Computed values

RPBE//r2SCAN+rVV10 predicts that the reaction Zr* + 4 F* + 3 NH3(g) → ZrF(NH2)3(g) + 3 HF(g) at the added Zr atom (originally bonded to 6 F) on β-ZrF4(100) bearing one additional ZrF4 unit (in-plane supercell area: 1.54 nm2) (remark: r2SCAN+rVV10 missed its lab check on which materials etch) has a net reaction energy per atom removed of 3.66 eV.
rev-vdW-DF2//r2SCAN+rVV10 gives the reaction Al* + 3 HCl(g) + N2H4(g) → Al vacancy holding 3 H + AlCl3(N2H4)(g) at a top Al atom (originally bonded to 3 O) on bare (0001) surface of α-Al2O3 (in-plane supercell area: 1.37 nm2) (remark: not checked against measurements) a net reaction energy per atom removed of -2.85 eV.
RPBE//r2SCAN+rVV10 gives the reaction Al* + 3 F* + Zn(C2H5)2(g) → Al vacancy + AlF2(C2H5)(g) + ZnF(C2H5)(g) at a top Al atom (originally bonded to 6 F) on α-AlF3(01-12) at its sixfold-coordinated site (in-plane supercell area: 1.92 nm2) (remark: r2SCAN+rVV10 missed its lab check on which materials etch) a net reaction energy per atom removed of 3.78 eV.
r2SCAN+rVV10 gives the reaction Sn* + 4 F* + 2 HBr(g) → Sn vacancy + SnF2Br2(g) + 2 HF(g) at a top Sn atom (originally bonded to 6 F) on SnF4 (001) (in-plane supercell area: 1.65 nm2) (remark: this method missed its lab check on which materials etch) a net reaction energy per atom removed of 3.40 eV.
r2SCAN+rVV10 gives the reaction La* + 3 Cl* + 2 NMe3(g) → La vacancy + LaCl3(NMe3)2(g) at a top La atom (originally bonded to 8 Cl) on LaCl3 (10-10) (in-plane supercell area: 1.96 nm2) (remark: not checked against measurements) a net reaction energy per atom removed of 2.25 eV.
rev-vdW-DF2//r2SCAN+rVV10 gives the reaction Hf* + 4 F* + Sn(acac)2(g) → Hf vacancy + HfF3(acac)(g) + SnF(acac)(g) at a top Hf atom (originally bonded to 6 F; already out on the surface, 6.3 Å from its lattice site) on fluorinated (-111)-oriented slab of monoclinic HfO2 with 18.3 × 10¹⁴ fluorine atoms per cm² (surface: rebuilt, cell area: 1.31 nm²) (remark: r2SCAN+rVV10 missed its lab check on which materials etch; the surface has many rebuilt forms, and lower ones may exist; the surface is metastable, as it has a lower form) a net reaction energy per atom removed of 1.58 eV.
ωB97M-V//r2SCAN+rVV10 gives the etch reaction LaF3(s) + 3 Hacnac(g) → La(acnac)3(g) + 3 HF(g) (acnac = 4-iminopent-2-en-2-olate) of LaF3 (bulk) [P-3c1] (remark: only r2SCAN+rVV10 has a lab check's verdict) a net reaction energy per atom removed of 4.96 eV.
HSE06-D3(BJ)//r2SCAN+rVV10 predicts that the etch reaction SrF2(s) + 2 PMe3(g) → SrF2(PMe3)2(g) of SrF2 (bulk) [Fm-3m] (remark: only r2SCAN+rVV10 has a lab check's verdict) has a net reaction energy per atom removed of 3.05 eV.
r2SCAN+rVV10 gives the reaction Ti* + 4 F* + 3 HI(g) → Ti vacancy + TiFI3(g) + 3 HF(g) at a top Ti atom (originally bonded to 4 O and 2 F) on fluorinated anatase TiO2(101) (10.3 F nm⁻²) (in-plane supercell area: 1.16 nm2) (remark: this method missed its lab check on which materials etch) a net reaction energy per atom removed of 4.50 eV.